diamond cubic Si (Fd-3m), Pt on Si's site next to interstitial H, charge 0, Cs symmetry, local vibrational mode: the highest of 3, mainly a stretch of Pt-H; HSE06 at r2SCAN's lattice; harmonic vibrational frequency (64-site supercell, single k-point): 1994 cm-1
Ge-for-W substitution in a freestanding 2H-phase WSe<sub>2</sub> monolayer; r2SCAN+rVV10 (remark: a lower bound, as the guest's own compounds aren't counted; not checked against measurements); energy of formation when neutral, tungsten-rich, taking germanium from its diamond-structure crystal: 4.25 eV; energy of formation when neutral, selenium-rich, taking germanium from its diamond-structure crystal: 2.63 eV